According to DD-RSH-CAM, a silicon substitutional on tellurium in rhombohedral dibismuth tritelluride (R-3m) (occupying the 6c position, with site-to-neighbor distances to 3 Bi and 2 Te averaging 3.36 Å) (remark: spin-orbit coupling matters here, and is left out; a charge may not be stable; this method missed its lab check) has a trap level Et − Ev (+4/0) of 0.20 eV and a trap depth Ec − Et (+4/0) of 0.50 eV.
According to DFT-PBEsol, the band of the wag of GeH2 bonded to two Ge (one mode per cell) at the reacting site after the step Ge2H6(g) → Ge2H5* + H* (at the two atoms of one dimer (bare Ge and bare Ge)) on Si(001)-2×1 surface without adsorbates (A_cell = 2.4 nm²) (remark: not checked against measurements; the product may have lower forms; rough, from few k-points) has an IR intensity per cell summed over both in-plane directions of 490 km/mol.
According to optB88-vdW//rev-vdW-DF2, cyclo[C(CH)CCCHCH(O)]* → cyclo[C(CH)CCCCH(O)]* + H* on Ir(100) (remark: not checked against measurements) has a reaction energy with each species adsorbed separately of 0.48 eV.
At the PBEsol ΔSCF on r2SCAN+rVV10 geometries level, a surface Co atom (bonded to 9 Co, and to Cl of the adsorbate; level with the adsorbate-free surface's top heavy atom; one of 11 alike) beside reacted SnCl4 (split into Sn (on Co) and 4 × Cl (on Co)) on bare Co(0001) (coverage 1.19 per nm²) (remark: its lab check passed, but had no case like this; its calibration, in a metal, may not carry over; other products may be lower; about the mean of a spin-split line) shows a Co 2p3/2 BE (vs. EF, one-point calibration to experiment) of 778.13 eV.
According to RPBE//rev-vdW-DF2, ZrSi2 deposition via ZrF4(g) + 2 Si2Cl6(g) + 6 H2(g) → ZrSi2(s) + 2 SiF2(g) + 12 HCl(g) (remark: this method missed its lab check, putting depositions too far uphill) has a ΔE_elec of reaction of 10.82 eV, a ΔG at 200 °C with each gas at 1 bar of 7.01 eV, a ΔG at 300 °C with each gas at 1 bar of 6.24 eV and a ΔG at 400 °C with each gas at 1 bar of 5.48 eV.
According to r2SCAN+rVV10, a shorted capacitor of wurtzite Al0.67Sc0.33N (0001) between Ti-ended TiN(111) electrodes (8 cation planes thick, ordered alloy with zigzag chains of the rarer cation, rock-salt TiN strained to fit the film, abrupt single-domain model, with 1 N removed and 1 O added for each outermost cation at its top interface, polarized away from the top interface, at the interface that the polarization points away from) (remark: not checked against measurements; the electrode is strained by up to 5.6%) has a distance between the film's outermost cation plane and the first electrode plane of 2.53 Å, a buckling Δz of the first electrode plane of 0.27 Å, an electrode Bader charge (half nearest the interface) of 3.69 e/nm², a mean Bader charge q_Bader of the film's outermost O of -1.60 e and a maximum height of the film's O atoms above its outermost cation plane of 1.21 Å.
At the HSE06 on r2SCAN geometries level, a Zn atom (bonded to 3 O; to 4 O without the defect; 2.74 Å from the defect) at an O vacancy holding one H (charge +1; as H on metal; the missing O was bonded to 3 In and 1 Zn; nearest metals In at 2.2 Å, In at 2.3 Å, Zn at 2.7 Å, In at 2.7 Å and Zn at 3.6 Å) in amorphous indium gallium zinc oxide with an atomic ratio of In:Ga:Zn = 10:1:1 (remark: such values missed their lab check; a learned potential made the glass) shows a ⁶⁷Zn NMR quadrupolar coupling parameter C_Q of 48.7 MHz.
According to r2SCAN-D4/SMD//B3LYP-D4, Si–N bond scission by aqueous HF/H3PO4 in the SiN_x model cluster Si(NH2)F2-N(SiH3)2 (associative mechanism, 3 additional explicit waters, preformed etchant complex at 1 mol/L) (remark: this method missed its lab check; no saddle was found, so a constrained structure stands in for it; in ωB97M-V/SMD it lies below a neighboring minimum, so is no barrier from that side) has an activation free energy from the separated reactants to the first transition state (Si–F bond formation) at 25 °C of 16.9 kJ mol⁻¹.